Formula  Space group  Method  Result
Ta2TiCO2  Amm2  DFT (r2SCAN)  incompressibility 267 GPa
W13PbAs2  P4/mmm  DFT (r2SCAN)  formation enthalpy 0.0 eV/atom
TcTiO4  P-421m  hybrid DFT (HSE06)  computed E_g (direct) 2.28 eV
Ir2OsCo3  P-62m  DFT (r2SCAN)  formation enthalpy 0.1 eV/atom